Computed values

Task: estimate the r2SCAN-D4//ωB97X-D3(BJ) result for gaseous Cr(CO)5⁺ (doublet, cation of: pentacarbonylchromium) (remark: a ground state's spin is unsure).
Answer: ΔE$_{el}$(doublet → quartet) 0.26 eV

Task: estimate the r²SCAN result for Zn/Ti co-substituted wurtzite GaN with cation-site fractions of 25% Zn and 25% Ti (cell and ions relaxed to zero stress, one Ga$_{24}$Zn$_{12}$Ti$_{12}$N$_{48}$ SQS cell, single ferroelectric domain) (remark: not checked against measurements).
Answer: piezoelectric coefficient e$_{33}$ 0.96 C m⁻², piezoelectric coefficient e$_{31}$ -0.35 C m⁻², piezoelectric coefficient e$_{15}$ -0.18 C m⁻² and clamped-film piezoelectric coefficient e$_{31}$,f -0.73 C m⁻²